Ta2N [No. 162], chlorine trapped by the tantalum vacancy; r2SCAN+rVV10 on rescaled r2SCAN geometries (remark: not checked against measurements; the lowest interstitial has a host atom off its site, which may take a high barrier to reach); log10 of the vacancies per host atom needed to trap half of the Cl (100 °C) -66.7; log10 of the vacancies per host atom needed to trap half of the Cl (400 °C) -37.3; log10 of the vacancies per host atom needed to trap half of the Cl (800 °C) -23.7
IrAl [Pm-3m], Cl trapped at a vacancy of Ir; PBEsol on rescaled r2SCAN geometries (remark: not checked against measurements; the real crystal is probably full of vacancies, unlike this ideal one; the small cell strains the interstitial, raising its energy); log10 of the vacancies per host atom needed to trap half of the Cl (100 °C) -62.8; log10 of the vacancies per host atom needed to trap half of the Cl (400 °C) -35.3; log10 of the vacancies per host atom needed to trap half of the Cl (800 °C) -22.5